Simulation summary

| Formula | Symmetry | System | Functional | Remark | Result |
|---|---|---|---|---|---|
| Ga_As point defect close to the Al<sub>2</sub>O<sub>3</sub>/GaAs(001) interface, As-terminated on the GaAs side | - | 3.4 Å into the GaAs from interface 2, the lower As-terminated (001) face of GaAs against Al2O3, at a site bonded to 4 Ga | HSE06 | one site in one model; not converged with the cell's size; this method missed its lab check | transition level above valence band of GaAs (0/-1) 0.51 eV; transition level below conduction band of GaAs (0/-1) 0.74 eV; transition level above valence band of amorphous Al2O3 (0/-1) 4.17 eV; transition level below conduction band of amorphous Al2O3 (0/-1) 1.27 eV |
| monoclinic HfO<sub>2</sub> | #14 | Nb<sub>Hf</sub>–Sn<sub>Hf</sub> center, charge -2, spin 1/2, about C1 symmetry, nucleus: Nb with 7 O at 1.95 to 2.28 Å, part of the defect and with the most spin | PBEsol on HSE06 geometries | - | net spin on the atom (in its Voronoi cell) 0.671 electrons |
| (010)-oriented β-Ga<sub>2</sub>O<sub>3</sub> with a hydroxylated surface (terminal OH: 5.8 × 10¹⁴ cm⁻², bridging OH: 5.8 × 10¹⁴ cm⁻²) | - | Cl atom (bonded to Ga of the surface; accepting 3 H bonds from O) of reacted SiMe3Cl (split into C3H9Si (on O) and Cl (on Ga)), coverage 0.73 × 10¹⁴ cm⁻² | PBEsol ΔSCF on r2SCAN+rVV10 geometries | not checked against measurements; other products may be lower | core-level Cl 2p3/2 binding-energy shift (relative to Cl bonded to Si in gaseous SiMe3Cl) -1.89 eV |
| reaction Co(tmeda)Cl2* → Co(CH3N(CH3)CH2CHN(CH3)CH3)Cl2* + H* on Co/Si-terminated CoSi2(110) | - | tmeda: tetramethylethylenediamine | r2SCAN+rVV10//rev-vdW-DF2 | the same calculation in rev-vdW-DF2 missed its lab check; a much lower path may exist; further bonds break past the saddle | activation barrier from the adsorbed reactant 1.14 eV; energy of the transition state relative to the gas-phase reactant -0.75 eV |
| wurtzite GaN | - | As<sub>N</sub>–Li<sub>Ga</sub> center, charge +1, spin 1/2, about C1 symmetry, nucleus: Ga with 3 N at 1.91 to 1.94 Å and 1 As at 2.46 Å, 2.46 Å from the atom with the most spin | DD-PBE0 on HSE06 geometries | a lower, rearranged state exists | quadrupole coupling eQVzz/h of ⁶⁹Ga 30.2 MHz; net spin on the atom (in its Voronoi cell) 0.051 electrons |
| amorphous SiO<sub>2</sub> with 4.1 × 10¹⁴ F atoms/cm² | - | etch step (*O)2SiF2 + ClF3(g) → (*O)SiF3 + *OClF2 (ClF3 breaking the Si-O back bond), at the Si atom initially bonded to two F (1.56, 1.58 Å) and two O (1.60, 1.61 Å), 1.61 Å bond cleaved, 1.45 nm² surface cell | transition-state theory on HSE06-D3(BJ)//r2SCAN+rVV10 with a CCSD(T) cluster correction | r2SCAN+rVV10 missed its lab check on barriers; a lower path may exist; one patch of a glass that a learned potential made; one site of one small amorphous model; the surface is metastable, as it has a lower form | log10 of the rate of crossing the barrier in s⁻¹ (from the gas at 1 Torr, per free site, 25 °C) -12.3; log10 of the rate of crossing the barrier in s⁻¹ (from the gas at 1 Torr, per free site, 250 °C) -6.8; log10 of the rate of crossing the barrier in s⁻¹ (from the gas at 1 Torr, per free site, 600 °C) -3.7; log10 of the rate constant of crossing the barrier in s⁻¹ (from the adsorbed state, 25 °C) -6.4; log10 of the rate constant of crossing the barrier in s⁻¹ (from the adsorbed state, 250 °C) 1.4; log10 of the rate constant of crossing the barrier in s⁻¹ (from the adsorbed state, 600 °C) 5.5 |
| gaseous NbCl4 | - | name: niobium tetrachloride | G0W0@ωB97X-D3(BJ)//ωB97X-D3(BJ) | not checked against measurements | binding energy of occupied level 7 (counted from the highest, with levels of like energy grouped) 14.0 eV; binding energy of occupied level 8 (counted from the highest, with levels of like energy grouped) 14.0 eV; binding energy of occupied level 9 (counted from the highest, with levels of like energy grouped) 24.9 eV; binding energy of occupied level 10 (counted from the highest, with levels of like energy grouped) 25.3 eV |
| InGaZnO<sub>4</sub> (amorphous, low density, 5.24 g/cm³) | - | H atom (neighbours Zn at 1.62 Å (which has 3 O), Zn at 1.77 Å (4 O); nearest O at 2.56 and 2.58 Å) at an O vacancy with one H 2.6 Å away (charge -1; as H on metal; the missing O was bonded to 2 In and 2 Zn; the metals nearest to the vacant site are In at 1.6 Å, In at 2.0 Å, Zn at 2.2 Å, Zn at 2.3 Å and Ga at 3.4 Å) | r2SCAN | such values missed their lab check, which had only other elements; a learned potential made the glass; metals trap two of the electrons, and in HSE06 such forms are almost never as stable as charge +1 | quadrupole coupling C_Q of ²H 0.047 MHz; field-gradient asymmetry η 0.64 |
| gas-phase dissociation Ge(MeCp)2⁻ (rearranged) → Ge(MeCp) + MeCp⁻ | - | - | ωB97M-V//ωB97X-D3(BJ) | not checked against measurements | dissociation energy at 0 K 1.27 eV |
| V_O + H near the Al<sub>2</sub>O<sub>3</sub>/GaN(0001) interface | - | 2.7 Å into amorphous Al<sub>2</sub>O<sub>3</sub> from interface 1 (Ga face, (0001), of GaN) | HSE06 | one site in one model; includes a wider rearrangement of the stack; a lower structure may be missing; not checked against measurements | binding energy (positive if bound) relative to interstitial H 5.1 Å into the amorphous Al2O3 (Fermi level at the CBM of GaN) 0.26 eV |
| Al<sub>3</sub>Sc | #221 | randomly distributed P_Al substitutional defects, 2.9 defects per 100 lattice sites, i.e. 4% of the Al sublattice | PBEsol | - | density of states at the Fermi level 0.35 states/(eV atom) |
| 2H-AlN | - | Ca<sub>Al</sub>–H<sub>i</sub> center, q = +1, point group C1 | r2SCAN | - | bond length H-N (at the defect) 1.023 Å; distance H···N (to the nearest acceptor that the defect's H faces) 2.11 Å; net spin moment 1 μB |
| interfacial S replacing Co in the CSL-matched interface of bcc Ta(110) with B20 CoSi(001) | - | 1.15 nm² of interface per solute atom, supercell with 6:15 surface cells, rotation angle 1°, in-plane strains in Ta of 2.7% and -3.2% | r2SCAN | not checked against measurements; an idealized interface, with no sites tried inside the Ta; r2SCAN probably overstates its magnetism; a lower, rearranged form isn't counted; the host has moments that may be an artifact; the interface was relaxed in a higher electronic state; a lower, rearranged form on a fracture surface isn't counted; the conductor would break within itself first | free-surface segregation energy from a substitutional site in bulk CoSi (negative if bound) (solute on the Ta fracture surface) -7.85 eV |
| Si<sub>3</sub>H<sub>8</sub>(ads) → SiH<sub>3</sub>SiH<sub>2</sub>SiH<sub>2</sub>(ads) + H(ads) over O-precovered (12.3 per nm²) Ru/Si-terminated RuSi(110) of the CsCl type | - | supercell area of 0.97 nm² | optB88-vdW//rev-vdW-DF2 | the same calculation in rev-vdW-DF2 missed its lab check on clean surfaces' barriers; the layer has a lower arrangement that the search missed; the surface itself rearranges; counts from the reactant's rearranged layer; the search may have missed a lower arrangement of the layer; may include a further rebuilding of the surface; the clean surface was searched harder than the layer; it binds differently on the clean surface | energy of the transition state less that on the clean surface, both relative to the gas 2.84 eV |
| bare WC(0001), ending in W | - | ordered monolayer of the amine C10H6F17N (R-NH2 → RNH2*, R = 1H,1H,2H,2H-perfluorodecyl), 2.28 molecules per nm², 1 per cell | BEEF-vdW on rev-vdW-DF2 geometries | this kind of calculation missed its lab check; such changes were mostly too negative | change in work function on coating -0.86 eV |
| interstitial H at the Σ5 (210)[001] symmetric tilt grain boundary in rock-salt TiN | - | most favorable interstitial site, 1 solute per 0.80 nm² of boundary | r2SCAN | not checked against measurements | segregation energy from an interstitial site in bulk TiN (negative if bound) -2.80 eV |
| amorphous HfO2 on amorphous InGaZn4O7 | - | added Al atom (bonded to 4 O at 1.74 to 1.82 Å; 2.3 Å into the amorphous InGaZn4O7 from the interface) at Al on Zn's site with added H (charge +2; 3.6 Å into the amorphous InGaZn4O7 from the interface) in a stack | HSE06 ΔSCF | atoms' shifts narrowly missed their lab check; one small model of the interface | core-level Al 2p binding energy (from the valence band maximum of amorphous InGaZn4O7, calibrated to one measured line) 72.00 eV |
| dissociation step *SiCl<sub>2</sub>CH<sub>3</sub> → *CH<sub>3</sub> + *SiCl<sub>2</sub> on the (110) facet of W | - | - | harmonic transition-state theory on rev-vdW-DF2 | this method missed its lab check on barriers; only an estimate, as no saddle converged; further bonds break past the saddle | log10 of the forward rate constant in s⁻¹ (200 °C) 2.6; log10 of the forward rate constant in s⁻¹ (300 °C) 4.4; log10 of the forward rate constant in s⁻¹ (400 °C) 5.7; log10 of the backward rate constant in s⁻¹ (300 °C, per site at unit coverages) 3.6 |
| amorphous phase of Hf<sub>2</sub>Si<sub>2</sub>O<sub>5</sub>N<sub>2</sub> | - | reaction Si-N + H2 → Si-H + H-N of one molecule with one Si-N bond, a single 1.69 Å bond taken as typical, Si under attack has 2 Si–O and 2 Si–N bonds, leaving N bridges 3 Si with angles of 120° and 151° to the attacked bond | r2SCAN+rVV10 | this method missed its lab check on reaction energies; a learned potential made the glass; other bonds change too; the search is unsure in glasses with a metal; the attacked bond doesn't fully break | free energy of reaction (each gas at 1 bar, 25 °C) 2.09 eV; free energy of reaction (each gas at 1 bar, 400 °C) 2.61 eV; free energy of reaction (each gas at 1 bar, 900 °C) 3.32 eV |
| 3C-SiC | - | Mn<sub>Si</sub> defect, net magnetization 3 μB (q = 0), 4 μB (q = -1) | DD-r2SCAN | - | mass-weighted displacement ΔQ between the charge states (0/-1) 0.72 amu^½ Å; largest displacement of an atom between the charge states (0/-1) 0.08 Å |
| H-saturated Ge(100)-(2×1) dimer surface, one H per dimer atom | - | reaction Ge-H* + SiCl4 → Ge-Cl* + SiHCl3 (ligand's swap with surface hydrogen), 1.28 nm² supercell | transition-state theory on rev-vdW-DF2//r2SCAN+rVV10 | not checked against measurements | log10 of the rate of crossing the barrier in s⁻¹ (from the gas at 1 Torr, per free site, 100 °C) -13.3; log10 of the rate of crossing the barrier in s⁻¹ (from the gas at 1 Torr, per free site, 200 °C) -10.2; log10 of the rate of crossing the barrier in s⁻¹ (from the gas at 1 Torr, per free site, 300 °C) -8.1; log10 of the rate of crossing the barrier in s⁻¹ (from the gas at 1 Torr, per free site, 400 °C) -6.6; log10 of the rate constant of crossing the barrier in s⁻¹ (from the adsorbed state, 100 °C) -5.5; log10 of the rate constant of crossing the barrier in s⁻¹ (from the adsorbed state, 200 °C) -1.8 |
| 0.25 ML O(fcc)/Ir(111)-(2×2) | - | C atom (bonded to H and C, and to 2 Ir of the surface) of intact adsorbed C2H2, coverage 0.98 × 10¹⁴ cm⁻² | RPBE ΔSCF on r2SCAN+rVV10 geometries | not checked against measurements; a bond of the surface opens | core-level C 1s binding-energy shift (relative to C bonded to H and C in gaseous C2H2, after adding the adsorbate-free surface's work function) -2.36 eV |
| amorphous oxide of In and Zn in the atomic ratio 2:1 | - | H atom (neighbours In at 1.87 Å (which has 5 O), In at 1.99 Å (5 O); nearest O at 2.45 and 2.68 Å) at an O vacancy holding two H (charge 0; as two H on metals; the missing O was bonded to 4 In; nearest metals In at 1.9 Å, In at 2.1 Å, In at 2.4 Å, In at 2.6 Å and In at 3.4 Å) | LAK on r2SCAN geometries | such values missed their lab check, which had only other elements; a learned potential made the glass | quadrupole coupling C_Q of ²H 0.059 MHz; field-gradient asymmetry η 0.15 |
| gaseous MoCl4(NMe2) | - | name: tetrachloro(dimethylamido)molybdenum | binary-encounter-Bethe (BEB) theory on Hartree-Fock orbitals with an ωB97M-V threshold | not checked against measurements | total electron-impact ionization cross section at 10 eV 0.0974 Å²; total electron-impact ionization cross section at 12 eV 0.500 Å²; total electron-impact ionization cross section at 15 eV 2.87 Å² |
| NbN | Fm-3m | under a constant hydrostatic tension of 2 GPa, in tension along [111], other stresses relaxed, stress and strain counted from the hydrostatic state | r2SCAN | in r2SCAN the structure is unstable, or nearly so, even before it's strained | transverse strain (perpendicular to the load and to [1-10], at 60% tensile strain) -9.1 % |
| a-InGaZnO (In:Ga:Zn = 2:1:3) | - | In atom (bonded to 5 O; 2.47 Å from the defect) at an O vacancy with two H 3.6 and 3.9 Å away (charge +2; as one H on metal and a hydroxyl; the missing O was bonded to 1 In and 3 Zn; the metals nearest to the vacant site are Zn at 1.7 Å, Zn at 2.2 Å, Zn at 2.2 Å, In at 2.5 Å and Zn at 3.0 Å) | r2SCAN | such values missed their lab check, which had only other elements; a learned potential made the glass | quadrupole coupling C_Q of ¹¹⁵In 389 MHz; field-gradient asymmetry η 0.14 |
| the reaction Ni(acac)2(g) + 3 N2H4(g) → Ni(s) + 6 HCN(g) + 4 CO(g) + 10 H2(g) | - | acac: acetylacetonate | RPBE//rev-vdW-DF2 | this method missed its lab check, putting depositions too far uphill | electronic reaction energy 11.19 eV; reaction free energy with each gas at 1 bar (200 °C) -2.45 eV; reaction free energy with each gas at 1 bar (300 °C) -4.70 eV; reaction free energy with each gas at 1 bar (400 °C) -6.97 eV |
| tetragonal SrTiO<sub>3</sub> | - | Os<sub>Ti</sub> defect, charge +2, spin 1, about C1 symmetry, nucleus: O with 1 Os at 1.88 Å, 1 Ti at 2.12 Å and 2 Sr at 2.71 to 2.79 Å, 1.88 Å from the atom with the most spin, mean of 2 alike | HSE06 | some of the distortion may be the host's own | isotropic ¹⁷O hyperfine coupling a -2.81 MHz; axial ¹⁷O hyperfine coupling b (A∥ = a + 2b) -8.78 MHz; net spin on the atom (in its Voronoi cell) 0.091 electrons; net s spin on the atom (in its PAW sphere) 0.001 electrons; net p spin on the atom (in its PAW sphere) 0.062 electrons |
| GaP | #216 | Cu interstitial at the P-core Lomer dislocation, Burgers vector 1/2⟨110⟩, line along ⟨110⟩, glide plane (001), core structure: 5/7 ring, one defect per 15.4 Å of line | r2SCAN | not checked against measurements; includes the potential of a charged line, which depends on the cell; the crystal between the cell's cores is strongly sheared | transition level above the bulk valence band (+1/-1, at the core) 0.63 eV |
| clean (111) surface of rhodium | - | Cl atom (bonded to 3 Rh of the surface) of the adsorbed product of the step MoOCl4 → MoOCl3* + Cl*, coverage 1.01 × 10¹⁴ cm⁻² | r2SCAN ΔSCF on r2SCAN+rVV10 geometries | not checked against measurements; the product may have lower forms | core-level Cl 2p3/2 binding-energy shift (relative to Cl bonded to Mo in gaseous MoOCl4, after adding the adsorbate-free surface's work function) -2.16 eV; initial-state part of the Cl 2p3/2 shift (relative to Cl bonded to Mo in gaseous MoOCl4, after adding the adsorbate-free surface's work function) 0.53 eV; final-state (screening) part of the Cl 2p3/2 shift (relative to Cl bonded to Mo in gaseous MoOCl4, after adding the adsorbate-free surface's work function) -2.69 eV |
| a-InGaZnO (In:Ga:Zn = 3:2:1) | - | O atom (neighbours In at 2.10 Å (which has 6 O), In at 2.18 Å (6 O), In at 2.19 Å (5 O), In at 2.64 Å (6 O)), quenched, defect-free, sample ID 8, 1 eV broadening applied, energy calibrant: measured ZnO peak | r2SCAN with a full core hole | such values missed their lab check; a learned potential made the glass | onset of the O K-edge absorption (where the cross-section reaches 0.25 Mb) 531.25 eV; centroid of the O K-edge absorption (over 528 to 548 eV) 538.20 eV; peak energy of the O K-edge absorption (1st of 2 peaks) 532.8 eV; peak energy of the O K-edge absorption (2nd of 2 peaks) 539.7 eV |
| an O vacancy near the interface of nitrided SiO2 on Si(001) | - | 0.9 Å into the Si from interface 1, at a site bonded to 2 Si | HSE06 | one site in one model; shallow levels aren't counted | stable charge across the gap of Si 0.00 e |